Computed values

We ran rev-vdW-DF2 on BH2 adsorbed on the (111) face of rhodium with an existing adlayer of 1.9 acac/nm² (1.57 nm² cell, acac: acetylacetonate) (remark: this method missed its lab check on clean surfaces) and found that its formation energy w.r.t. BH3(g) + H2(g) is -2.23 eV.
We ran rev-vdW-DF2 on B* on Ir(111) with 21.3 pre-adsorbed B* per nm² (1.03 nm² cell) (remark: this method missed its lab check on clean surfaces; the search may have missed a lower arrangement of the layer) and found that its formation energy w.r.t. BH3(g) + H2(g) is -1.06 eV and its adsorption energy penalty vs. the clean surface (positive = weaker binding) is 0.42 eV.